Computed values

- RuSc₃Br₄(101) surface in Pnma, #62: r2SCAN+rVV10 γ_surf 0.2 J/m²